Simulation summary

## Ca₂Ge₃O₈ (space group C2/m, No. 12), wavelength: 193, thickness: 2000, diameter: 80, bias: 5, gap: G0W0, bands: semilocal
a photodiode's simulation (drift-diffusion, with G0W0's gap and AMSET on r2SCAN's bands) results
photodiode 3 dB bandwidth: 4.67 GHz
QE (λ = 193 nm): 98 %
bandwidth-efficiency product (BEP): 4.57 GHz
saturation current density J_sat: 591.9 A/cm²